DFT results

trigonal S3Se3Sn2Zr in P3m1, #156 was studied in r²SCAN, where its hole mass (harmonic mean over directions) equals 0.289 m_e.

tetragonal AsBaClMg in P4/nmm, #129 was studied in r²SCAN, where its hole mass (harmonic mean over directions) equals 1.101 m_e.

trigonal NaSTl in P3m1, #156 was studied in HLE17, where its hole mass (harmonic mean over directions) equals 1.012 m_e.

Within HISS, orthorhombic AsBaBiCaZn in Cmc2_1, #36 is found to have a hole mass (harmonic mean over directions) of 0.264 m_e.

cubic BaLu2O4 in Fd-3m, #227 was studied in r2SCAN+D3(BJ)-ATM, where its hole mass (harmonic mean over directions) equals 1.437 m_e.

trigonal CrS4Se2W2 in P3m1, #156 was studied in r2SCAN+rVV10, where its hole mass (harmonic mean over directions) equals 0.999 m_e.

orthorhombic NO2PbSb in Ima2, #46 was studied in mBJ, where its hole mass (harmonic mean over directions) equals 0.763 m_e.

Within r2SCAN+rVV10, Cd2Si2AsSb3 in C2 is found to have a hole mass (harmonic mean over directions) of 0.106 m_e.